Simulation summary

crystal & space group & case & method & remark & ΔE_f [eV per atom] & measured \\
\hline
PdNi3 & R-3m & spins ferromagnetic & LAK & doubtful: it includes the strain energy of another functional's geometry & 0.06 & - \\
KFe2Sb2 & I4/mmm & - & MACE-MPA-0 (machine-learned potential) & - & -0.05 & - \\
V₃PdZn₈ & #123 & - & DFT-PBEsol & not the ground state; doubtful: it includes the strain energy of another functional's geometry & -0.08 & - \\
GaAlBP₃ & #186 & - & optB88-vdW & doubtful: it includes the strain energy of another functional's geometry & 0.08 & - \\
BaSrMoWO₈ & #82 & - & BLYP & - & -2.82 & - \\
Ga₅AlN₆ & #156 & - & PET-OMAD-S+D3(BJ) (machine-learned potential) & - & -0.83 & - \\
HfMoSi4 & F222 & - & DFT-PBEsol & - & -0.54 & - \\
NbW₂TaSi₅ & #8 & - & SCAN & doubtful: it includes the strain energy of another functional's geometry & -0.19 & - \\
D03 Fe₃Ga & - & - & DFT-PBE & - & -0.09 & - \\
NbMoS₂Se₂ & #187 & - & PBE+D3(BJ) & - & -0.93 & - \\
HgZnS2 & P3m1 & - & PET-OMat-S (machine-learned potential) & - & -0.43 & - \\
Mg₃GaAs & #221 & - & PET-MAD-S 1.6 (machine-learned potential) & - & 0.04 & - \\
HfMo₃O₈ & #71 & - & BLYP & doubtful: it includes the strain energy of another functional's geometry & -2.37 & - \\
Cd₆TeS₂Se₃ & #5 & - & DFT-PBEsol & - & -0.54 & - \\
LuGaO₃ & #8 & - & PBE+D4 & - & -2.55 & - \\
Ag5CuSn2 & Pm & - & MACE-MPA-0 (machine-learned potential) & - & 0.02 & - \\
Tl2Ga2SeTe3 & Pma2 & - & DFT-PBEsol & - & -0.40 & - \\
Fe₂Co₃Ni₃ & #69 & - & DFT-PBE & doubtful: it includes the strain energy of another functional's geometry & -0.04 & - \\
MgAlLuO4 & I4mm & - & SevenNet-0 (machine-learned potential) & - & -2.44 & - \\
GeZrCSn & #156 & - & DFT-r2SCAN & doubtful: it includes the strain energy of another functional's geometry & 0.38 & - \\
Tm2Mn12GaGe11 & P6mm & - & DFT-PBE & - & -0.30 & - \\
Sr₂PdHgO₄ & #123 & - & DFT-PBEsol & - & -1.58 & - \\
SnSiO₄ & #4 & - & DFT-PBEsol & - & -2.14 & - \\
VTaNb₂N₄ & #156 & P3m1 configuration, 14% heteroatomic pairs & DFT-r2SCAN & - & -1.33 & - \\
K3Li3PAs & R3m & - & DFT-PBEsol & - & -0.45 & - \\
Cd2SeTe & P4/mmm & - & DFT-PBEsol & - & -0.33 & - \\
Ag3P & P63/mmc & - & DFT-PBE & - & 0.14 & - \\
GeSi₇ & #8 & - & PET-OMAD-S (machine-learned potential) & - & 0.01 & - \\
Si₂CGe & #115 & - & DFT-r2SCAN & - & 0.28 & - \\
TaAl & #187 & - & DFT-PBE & - & -0.19 & TaAl (phase not stated): formation enthalpy = -19.2 kcal/mol (298 K) \\
PbZnSe₂ & #187 & - & r2SCAN+rVV10 & doubtful: it includes the strain energy of another functional's geometry & -0.48 & - \\
β-magnesium hydride & #205 & - & PET-OMAD-S (machine-learned potential) & - & -0.18 & MgH2 (rutile, P42/mnm): formation enthalpy = -75.3 kJ/mol \\